Computed values

| compound | case | theory | remark | ε(-1/-2) − E_VBM, a-ZrO2 [eV] |
|---|---|---|---|---|
| extra O atom at an interstitial site near the amorphous ZrO2/amorphous Al2O3 interface | a-Al2O3 side, 0.9 Å from interface 1, nearest neighbors 2 Al and 1 Zr (q = +2), 3 Al (q = -2) | TASK | one site in one model; a metastable level in HSE06; not converged with the cell's size; its depth differs with its charge; the same calculation in HSE06 missed its lab check | 1.25 |